DFT results

crystal & space group & case & method & remark & formation energy [eV] \\
\hline
KAgRuF$_6$ & P312 & neutral H interstitial (H$_{\mathrm{i}}$), 27-atom cell, from the pure elements & DFT-HSE06 & doubtful: it includes the strain energy of another functional's geometry & -0.02 \\
LaNi$_2$Al$_3$ & P6/mmm & neutral Al vacancy defect (v$_{\mathrm{Al}}$), 36-atom cell, from the pure elements & DFT-r2SCAN & - & 2.40 \\